Relaxed structures from a DFT study of MgCp2 adsorbed on Ru(0001), with a quarter layer of O in hcp hollows (2×2)

They can include metastable forms and reference structures, such as a clean host or a free molecule. Learned potentials proposed many of the starting structures, and made any amorphous part.

A slab (C10H10MgO4Ru64), relaxed in r2SCAN+rVV10 with the first 32 atoms held:
89
Lattice="10.788 0 0 -5.394 9.3427 0 0 0 28" pbc="T T F"
Ru 0 1.557 5
Ru 2.697 1.557 5
Ru 5.394 1.557 5
Ru 8.091 1.557 5
Ru -1.349 3.893 5
Ru 1.349 3.893 5
Ru 4.045 3.893 5
Ru 6.743 3.893 5
Ru -2.697 6.229 5
Ru 0 6.229 5
Ru 2.697 6.229 5
Ru 5.394 6.229 5
Ru -4.045 8.564 5
Ru -1.349 8.564 5
Ru 1.349 8.564 5
Ru 4.045 8.564 5
Ru 1.349 0.779 7.126
Ru 4.045 0.779 7.126
Ru 6.743 0.779 7.126
Ru 9.44 0.779 7.126
Ru 0 3.114 7.126
Ru 2.697 3.114 7.126
Ru 5.394 3.114 7.126
Ru 8.091 3.114 7.126
Ru -1.349 5.45 7.126
Ru 1.349 5.45 7.126
Ru 4.045 5.45 7.126
Ru 6.743 5.45 7.126
Ru -2.697 7.786 7.126
Ru 0 7.786 7.126
Ru 2.697 7.786 7.126
Ru 5.394 7.786 7.126
Ru 0.011 1.556 9.215
Ru 5.399 1.552 9.212
Ru -2.688 6.226 9.21
Ru 2.702 6.225 9.214
Ru 2.701 1.529 9.268
Ru 8.093 1.535 9.274
Ru -1.327 3.9 9.269
Ru 1.328 3.907 9.262
Ru 4.07 3.901 9.27
Ru 6.726 3.897 9.273
Ru 0.007 6.2 9.269
Ru 5.394 6.212 9.274
Ru -4.028 8.573 9.268
Ru -1.367 8.579 9.265
Ru 1.373 8.577 9.275
Ru 4.032 8.568 9.258
Ru 9.38 0.736 11.314
Ru 2.693 3.111 11.265
Ru 8.104 3.105 11.343
Ru 0.01 3.202 11.349
Ru 5.38 3.198 11.348
Ru -1.253 5.41 11.344
Ru 6.668 5.406 11.327
Ru 0.002 7.785 11.269
Ru 5.4 7.799 11.341
Ru -2.683 7.875 11.34
Ru 1.431 0.743 11.37
Ru 3.961 0.732 11.356
Ru 6.826 0.721 11.366
Ru 1.27 5.402 11.358
Ru 4.12 5.388 11.35
Ru 2.689 7.868 11.354
O 5.384 1.545 12.483
O -2.682 6.22 12.47
O 2.696 6.214 12.489
O -0.01 1.571 12.595
H 7.514 3.943 13.171
H 5.638 6.617 13.431
C 5.535 7.686 13.646
C 8.062 3.328 13.905
H -3.099 8.264 13.981
Mg 9.484 1.431 14.075
H -0.841 4.492 14.222
C -4.139 8.397 14.245
H 3.388 7.63 14.299
C 4.366 8.079 14.399
H 6.443 1.917 14.526
C -1.545 3.757 14.586
C 7.388 2.389 14.751
C -4.606 9.206 15.252
C 4.761 8.991 15.373
C -1.477 3.068 15.805
H 1.38 0.517 15.876
C 8.154 2.236 15.91
H 9.534 0.002 16.185
H -0.699 3.171 16.548
H 7.907 1.601 16.749

A slab (C10H10MgO4Ru64), relaxed in r2SCAN+rVV10 with the first 32 atoms held:
89
Lattice="10.788 0 0 -5.394 9.3427 0 0 0 28" pbc="T T F"
Ru 0 1.557 5
Ru 2.697 1.557 5
Ru 5.394 1.557 5
Ru 8.091 1.557 5
Ru -1.349 3.893 5
Ru 1.349 3.893 5
Ru 4.045 3.893 5
Ru 6.743 3.893 5
Ru -2.697 6.229 5
Ru 0 6.229 5
Ru 2.697 6.229 5
Ru 5.394 6.229 5
Ru -4.045 8.564 5
Ru -1.349 8.564 5
Ru 1.349 8.564 5
Ru 4.045 8.564 5
Ru 1.349 0.779 7.126
Ru 4.045 0.779 7.126
Ru 6.743 0.779 7.126
Ru 9.44 0.779 7.126
Ru 0 3.114 7.126
Ru 2.697 3.114 7.126
Ru 5.394 3.114 7.126
Ru 8.091 3.114 7.126
Ru -1.349 5.45 7.126
Ru 1.349 5.45 7.126
Ru 4.045 5.45 7.126
Ru 6.743 5.45 7.126
Ru -2.697 7.786 7.126
Ru 0 7.786 7.126
Ru 2.697 7.786 7.126
Ru 5.394 7.786 7.126
Ru 0.002 1.556 9.216
Ru 5.402 1.552 9.213
Ru -2.689 6.225 9.211
Ru 2.701 6.226 9.212
Ru 2.704 1.54 9.261
Ru 8.093 1.529 9.265
Ru -1.322 3.903 9.268
Ru 1.334 3.899 9.267
Ru 4.062 3.895 9.273
Ru 6.724 3.906 9.266
Ru 0.001 6.202 9.268
Ru 5.403 6.21 9.275
Ru -4.023 8.57 9.274
Ru -1.371 8.574 9.271
Ru 1.375 8.577 9.268
Ru 4.029 8.574 9.266
Ru 1.425 0.74 11.318
Ru 9.361 0.742 11.35
Ru 2.685 3.108 11.341
Ru 8.097 3.111 11.264
Ru 5.412 3.2 11.346
Ru 1.266 5.417 11.342
Ru 4.13 5.4 11.331
Ru 6.678 5.394 11.348
Ru -0.002 7.787 11.269
Ru 5.396 7.801 11.342
Ru 2.684 7.877 11.342
Ru 3.978 0.73 11.352
Ru 6.833 0.729 11.358
Ru -0.009 3.195 11.366
Ru -1.257 5.397 11.357
Ru -2.688 7.878 11.363
O 5.415 1.552 12.489
O -2.677 6.219 12.484
O 2.705 6.234 12.47
O 0 1.532 12.595
H 4.965 6.882 13.167
H 3.589 3.902 13.426
C 2.719 3.273 13.649
C 5.215 7.663 13.906
H 1.133 4.838 13.988
Mg 0.749 0.5 14.094
H 3.26 8.71 14.208
H 3.855 1.447 14.292
C 1.547 3.875 14.253
C 2.975 2.065 14.398
H -3.546 6.968 14.542
C 4.245 8.467 14.581
C 6.358 7.548 14.762
C 1.09 3.062 15.262
C 1.994 1.944 15.377
C 4.796 8.868 15.806
H 0.23 3.244 15.891
C -4.693 8.283 15.921
H 2.007 1.228 16.188
H 9.704 0.143 16.547
H -4.028 8.386 16.767
